Simulation summary

| Formula | Space group | System | Functional | Remark | Result |
|---|---|---|---|---|---|
| reaction AlH3(N(CH3)3)* → AlH3* + N(CH3)3* on Al/Ni-terminated NiAl(110) precovered with 22.4 Ni per nm² | - | A = 0.94 nm² | RPBE//rev-vdW-DF2 | a bond is so stretched that an adsorbate may be little more than its pieces; an adsorbed state may be short-lived; it may split as it lands; the barrier may be far too high, as the path may not begin at the reactant's lowest pose; only an estimate, as no saddle converged | intrinsic activation energy of the surface step, from the adsorbed reactant 0.87 eV |
| single Ni atom on freestanding 1H-WS2 monolayer with two adjacent S vacancies in the top S layer | - | - | rev-vdW-DF2 on r²SCAN+rVV10 geometries | the same calculation in r2SCAN+rVV10 missed its lab check | E_bind at the most favourable binding site, free-atom reference, positive when bound 4.47 eV; ΔETS for atom permeation, referenced to the gas-phase atom -0.70 eV; most favourable site energy, adatom on the perfect sheet taken as zero -1.31 eV; energy at the through-sheet saddle point with respect to an adatom on the defect-free sheet 2.46 eV |
| amorphous InGaZnO_x (In/Ga/Zn molar ratio 2/1/1) | - | O atom (neighbours Ga at 1.88 Å (which has 5 O), Zn at 2.06 Å (4 O), Zn at 2.07 Å (4 O), In at 2.21 Å (6 O); H at 2.21 Å; 2.21 Å from the defect) at interstitial H (charge 0; as H on metal; nearest metals Zn at 1.8 Å, Zn at 1.9 Å, In at 2.0 Å, Zn at 2.4 Å and Ga at 3.2 Å) | LAK on r²SCAN geometries | a learned potential made the glass; this form is never the stable one in HSE06 | ¹⁷O a_iso -48.5 MHz; smallest-magnitude principal value of the ¹⁷O hyperfine tensor -30.7 MHz; oxygen-17 principal hyperfine parameter A of intermediate magnitude -30.8 MHz; ¹⁷O hyperfine principal value (largest in magnitude) -84.0 MHz |
| Mo | Im-3m | substrate-free layer, 0.67 nm thick, parallel to the (110) plane, slab of 3 atomic layers, ordered Cl adlayer (7.1 atoms/nm²) on the top surface, 300 K, transport along [1-1-1] | DFT (r2SCAN) | not checked against measurements; the adsorbed atoms are so close that they probably repel and overlap | ballistic conductance per width G/W at -0.2 eV relative to the Fermi level 10.0 G₀/nm; ballistic conductance per width G/W at -0.1 eV relative to the Fermi level 9.79 G₀/nm; ballistic conductance per width G/W at +0.1 eV relative to the Fermi level 9.70 G₀/nm; ballistic conductance per width G/W at +0.2 eV relative to the Fermi level 10.3 G₀/nm |
| aqueous conversion of [Cd(NO3)2(H2O)4] (pentagonal bipyramidal, singlet, ligand bound by 3 O) to [Cd(NO3)2(H2O)2] (octahedral, singlet, ligand bound by 4 O) | - | balanced by liquid water; ligand, in any protonation state: nitrate | LC-ωPBE-D3(BJ)/SMD//B3LYP-D4 with no outer waters | not checked against measurements | standard-state Gibbs free energy change (25 °C) 0.9 kJ mol⁻¹ |
| trigonal Te | P3121 | interstitial Cr | hybrid DFT (HSE06) | an unsure finite-size correction; a lower state may be missing; spin-orbit coupling matters here, and is left out; less sure for a partly filled d or f shell; this method missed its lab check | ε(0/+) − Ev 0.59 eV; Ec − ε(0/+) 0.13 eV |
| thermal ALD of RuAl on Al-terminated RuAl(100) from [RuCl2(CO)3]2, then Al(CH3)3, then H2 | - | doses: 10 Pa for 2 s then 100 Pa for 10 s then 100 Pa for 10 s, with 5 s purges | a mean-field microkinetic model on optB88-vdW//rev-vdW-DF2 (worse than guessing on published processes) | this model missed its lab check; growth from the precursor alone may be false; the model has no sink for the precursor's carbon, so any that stays limits growth; no growth of RuAl, with solid C favoured; that may be false, as this functional puts deposition too far uphill | net areal density of Al atoms added per cycle at 100 °C 0.00 atoms/nm²; net areal density of Ru atoms added per cycle at 100 °C 0.00 atoms/nm²; net areal density of Al atoms added per cycle at 200 °C 0.00 atoms/nm²; net areal density of Ru atoms added per cycle at 200 °C 0.00 atoms/nm²; net areal density of Al atoms added per cycle at 300 °C 0.00 atoms/nm²; net areal density of Ru atoms added per cycle at 300 °C 0.00 atoms/nm² |
| amorphous InGaZnO_x (In/Ga/Zn molar ratio 1/3/2) | - | Ga atom (bonded to 4 O; 2.82 Å from the defect) at interstitial H (charge -1; as a hydroxyl; nearest metals Zn at 2.5 Å, In at 2.7 Å, Ga at 2.8 Å, In at 2.8 Å and In at 3.0 Å) | HSE06 on r²SCAN geometries | such values missed their lab check; a learned potential made the glass; metals trap two of the electrons, and in HSE06 such forms are almost never as stable as charge +1; includes a lasting rearrangement of the glass; the sign means little, as η is near 1 | gallium-71 quadrupolar coupling C_Q -14.1 MHz |